Calculated properties

- LaAl2LuO6 [P3m1]: WC calculated band gap 2.26 eV
- LuZrPd2Sb2 [P-3m1]: GGA-PBEsol (remark: without LO-TO splitting) top optical phonon 191 cm-1
- Al2GaSb3 [R3]: MACE-MPA-0 (machine-learned potential) energy of formation -0.17 eV/atom
- Mg2Cd2SeTe3 [Fmm2]: GGA-PBEsol bulk modulus 41 GPa
- Cd2Si2PSbAs2 [C2]: DFT-LDA calculated band gap 0.58 eV
- IrCu2Al [P2/m]: GGA-PBEsol calculated band gap 0.00 eV
- Ba2TiGeO6 [Fm-3m]: GGA-PBEsol mean electron mass 0.47 m_e
- ordered Rb0.5Na0.5ZnP [P-3m1]: GGA-PBEsol hole mass (harmonic mean over directions) 0.191 m_e, shear modulus (Hill average) 29.08 GPa, Young's modulus (Hill average) 70.92 GPa, elastic constant C11 131.7 GPa, elastic constant C12 38.57 GPa
- ZrWCoSi2 [I-4m2]: r²SCAN calculated band gap 0.00 eV
- Mg2CdZn3Te6 [P3m1], under biaxial strain of +2.4% in the (0001) plane: PET-OMat-S (machine-learned potential) energy relative to the unstrained cell 8.162 meV/atom, mean in-plane stress, positive in tension 1.632 GPa
- ordered ZrS1.25Se0.75 [Pm]: r2SCAN+D3(BJ) (remark: without LO-TO splitting) top optical phonon 334 cm-1
- Sn5MgS4Te2 [P3m1], at the lattice parameters of Cd5MgS4Te2: MACE-MPA-0 (machine-learned potential) (remark: without LO-TO splitting) top optical phonon 302 cm-1
- Sr3TaVO8 [R3m]: r²SCAN (remark: doubtful) hole mass (harmonic mean over directions) 2.555 m_e
- Cd4HgSeTe4 [I-4]: r²SCAN mean electron mass 0.07 m_e
- ZrSn3S4Se4 [P3m1]: rVV10 mean electron mass 0.59 m_e
- HfAuZn [P-6m2]: WC+SOC calculated band gap 0.00 eV
- Al4N2PAs [I-42m]: r²SCAN density 3.302 g/cm³, mean distance to the nearest neighbour 2.077 Å, lattice constant a 4.967 Å, lattice constant c 9.860 Å, mean distance from the Al site to its 4 nearest neighbours 2.159 Å
- Rh2In3 [P-3m1], under 4 GPa pressure: HSE03 (remark: without LO-TO splitting) top optical phonon 208 cm-1
- NaBa2AgBr6 [R3]: MACE-MPA-0 (machine-learned potential) volume 36.9 Å³/atom
- CsSrH2F [P4/mmm], under 1.5 GPa pressure: PET-MAD-S 1.6 (machine-learned potential) lowest optical phonon at the zone centre (negative if imaginary) 53.35 cm⁻¹
- Ga7NAs6 [R3m]: r²SCAN volume 21.1 Å³/atom
- AuPbSb [F-43m]: GGA-PBEsol elastic constant C44 8.32 GPa, Poisson's ratio (Hill average) 0.408, longitudinal speed of sound in a polycrystal 2.897 km/s, transverse speed of sound in a polycrystal 1.142 km/s, elastic Debye temperature 129.1 K
- LiH2N [P-421m]: r2SCAN+D3(BJ) (remark: doubtful: two programs disagree under rev-vdW-DF2) lattice constant c 4.519 Å
- ordered In0.25Ga0.75P0.5Sb0.5 [P-4m2], (001) biaxial strain, ε_∥ = -3%, ε_⊥ = 0: HSE lowest optical phonon at the zone centre (negative if imaginary) 48.09 cm⁻¹
- alpha-boron, +0.75% [11-20] uniaxial strain: HSE calculated band gap 2.22 eV; vs experiment: unstrained B (phase not stated): band gap = 1.55 eV (298 K)
- NiAs-type MgTe [P63/mmc], +4.5% shear strain between [1-100] and [11-20]: GGA-PBEsol lowest optical phonon at the zone centre (negative if imaginary) 93.28 cm⁻¹, mean electronic relative permittivity 9.059, long-wavelength refractive index (mean over directions) 3.010
- K2Li2SnSe4 [C2/m]: r²SCAN (remark: without LO-TO splitting) top optical phonon 427 cm-1
- CsK2LiCl4 [Cmmm]: HISS+SOC mean electron mass 0.45 m_e
- MgNb2Si2 [P4/mbm]: HSE calculated band gap 0.00 eV
- Zn2LaPtGa [I4mm]: PET-MAD-S 1.6 (machine-learned potential) lowest optical phonon at the zone centre (negative if imaginary) 51.27 cm⁻¹
- TiAg [Pmma], +2.4% biaxial strain in the (010) plane: HSE03 density of states within about 0.2 eV of the Fermi level 0.664 states/eV per atom, spin polarisation near the Fermi level -3.54 %, largest spin moment on one atom 1.292 μB, mean in-plane stress, positive in tension 4.074 GPa
- B3N2As [C222]: GGA-PBEsol energy of formation -0.25 eV/atom